Calculated properties

[r2SCAN+rVV10] Eu3(BO3)(PO4) in R3m (remark: the magnetic order is undecided): largest local moment = 6.76 μ_B, saturation magnetization = 1.55 T, unsigned degree of spin polarisation at E_F = 100 %, energy by which FM order is favored over the best competing order = 4 meV per magnetic atom
[DFT (r2SCAN)] Fe2Si in P-3m1, #164: largest local moment = 2.83 μ_B, saturation magnetization = 0.00 T, unsigned degree of spin polarisation at E_F = 0.0 %, energy by which FM order is favored over the best competing order = -27 meV per magnetic atom
[DFT (PBE)] Ca2CoReO6 in P21/c: largest local moment = 2.12 μ_B, saturation magnetization = 0.00 T, energy by which FM order is favored over the best competing order = -19 meV per magnetic atom
[r2SCAN+rVV10] CuSO4·H2O in P-1: largest local moment = 0.72 μ_B, saturation magnetization = 0.00 T, energy by which FM order is favored over the best competing order = -2 meV per magnetic atom